Calculations on the (001) surface of LiZr2Ta2C3O2 in P2/m with r2SCAN yield a work function of 1.20 eV.
With r2SCAN, we obtain for a (121)-oriented B4Nb2Ta surface in No. 71 a work function of 4.33 eV.
Calculations on the (001) surface of TaNiB2 in Pnma (no spin) with r2SCAN yield a work function of 4.86 eV.
With r2SCAN, we obtain for a (101)-oriented Ni2PtSi6 surface in No. 15 (spin-unpolarized) a work function of 4.68 eV.
With r2SCAN, we obtain for a (110)-oriented BaPdSi surface in No. 198 a work function of 2.16 eV.
With r2SCAN, we obtain for a (105)-oriented AlCo2Mn2 surface in No. 139 a work function of 4.39 eV.
With r2SCAN+D4, we obtain for the (01-13) surface of Sb8Te in P-3m1 a work function of 4.28 eV.
Calculations on the (102) surface of Ni3Zn2Si in P4/mmm (no spin) with r2SCAN yield a work function of 4.52 eV.
With r2SCAN, we obtain for the (101) surface of WGeSi in P4/nmm a work function of 5.00 eV.
With r2SCAN, we obtain for a (221)-oriented O2Ta3 surface in No. 123 a work function of 3.62 eV.
With r2SCAN, we obtain for a (001)-oriented AlNi5P surface in No. 123 (spin-unpolarized) a work function of 5.32 eV.
With r2SCAN+rVV10, we obtain for a (111)-oriented BIrPt surface in No. 62 a work function of 5.50 eV.